With HSE06@PBE, we obtain for rhombohedral Ca$_{2}$NCl(11-20) surface [R-3m] (t$_{film}$ = 9.0 Å) an electron affinity of 1.56 eV.
Calculations on an atomically thin sheet of Janus SnSSe (number of layers: 2) with PBE+D3(BJ) (remark: doubtful) yield an electron affinity of 5.55 eV.
With PBE+D3(BJ), we obtain for a (11-20) film of GaAlPSb (about 8 Å thick (on the ordered crystal's own axes)) an electron affinity of 3.87 eV.
Calculations on the (11-20) surface of MgCd3S2Te2 [R3m] (8.7 Å film) with GGA-PBE yield an electron affinity of 3.80 eV.
With r2SCAN+D3(BJ), we obtain for a (110) surface slab of CdSe (thickness ≈ 9 Å) an electron affinity of 4.19 eV.
Calculations on orthorhombic LiGaS$_{2}$(100) surface [Pmn2$_{1}$] (t$_{film}$ = 5.7 Å) with DFT-LDA yield an electron affinity of 4.07 eV.
Calculations on orthorhombic SrHfO$_{3}$(100) surface [Pnma] (t$_{film}$ = 5.8 Å) with r2SCAN meta-GGA yield an electron affinity of 1.44 eV.
Measurements on Bi2Te3 (R-3m) find an electron affinity of 5.2 eV. With PBE+D3, we obtain for an atomically thin sheet of rhombohedral Bi$_{2}$Te$_{3}$ [R-3m] (number of layers: 2) an electron affinity of 4.31 eV.
With AM05, we obtain for orthorhombic K$_{2}$SnTe$_{3}$(001) surface [Cmce] (t$_{film}$ = 8.8 Å) an electron affinity of 3.75 eV.
Calculations on an atomically thin sheet of GeBiInTe$_{4}$ (in-plane strain ε$_{xx}$ = ε$_{yy}$ = +1%) with DFT-LDA (remark: doubtful) yield an electron affinity of 4.82 eV.
With DFT-LDA, we obtain for orthorhombic HfSnO$_{4}$(100) surface [Cmmm] (t$_{film}$ = 10.1 Å) an electron affinity of 6.38 eV.
With rev-vdW-DF2, we obtain for an atomically thin sheet of monoclinic Pt$_{2}$SSe$_{3}$ [Pm] (number of layers: 2) (remark: doubtful) an electron affinity of 4.71 eV.